First-principles data

1. Hf2Zr3S10 (hafnium zirconium sulfide), P_S (site 2 of 5) in a sheet, 1 in every 20 substituted: PET-OMat-S (machine-learned potential) substitution energy 2.5 eV
2. monoclinic WTi5C6 (tungsten titanium carbide) [C2/m, monoclinic], (100) face, 12.8 Å thick: DFT-PBE mean density of states in a window of roughly ±0.2 eV centred on EF 0.228 states/eV per atom
3. PbCdTe2 [R-3m], neutral Pb-on-Te antisite, 28-atom cell, from the pure elements: DFT-r2SCAN defect formation energy 1.9 eV
4. Zn2PI [R3m], (11-20) surface, 8.1 Å film: DFT-PBEsol ionization potential 5.5 eV
5. monoclinic Sc2AlInGa2N6 [C2, monoclinic]: SevenNet-l3i5 (machine-learned potential) arithmetic mean of the Voigt and Reuss shear moduli 85.70 GPa, Hill-averaged Young's modulus 222.3 GPa, maximum phonon frequency at Γ (simulation cell) 651.4 cm^-1, ΔE_mix vs. C2/m Sc2AlIn3N6 and C2/m Sc2AlGa3N6 15.88 meV atom⁻¹, νH 0.297, longitudinal sound speed in the polycrystalline material 7.128 km s⁻¹
6. rhombohedral In2GaAl2P5 (indium gallium aluminum phosphide) [R3m, rhombohedral], (11-20) face, 6.0 Å thick: DFT-PBE surface formation energy 0.7 J/m2
7. 2H-WSSe, 2D sheet, thickness 1 layer: DFT-r2SCAN (remark: doubtful) conduction band minimum below the vacuum level 4.0 eV
8. Bi3SbO2S4, sheet: HSE06+D3(BJ) calculated band gap Eg 2.7 eV